Simulation summary

Formula	Space group	Method	Remark	Magnetic moment per atom [μB per atom]
Mn2O(AsO4)	C2/c, no. 15	r2SCAN+U	the magnetic order is undecided	0.0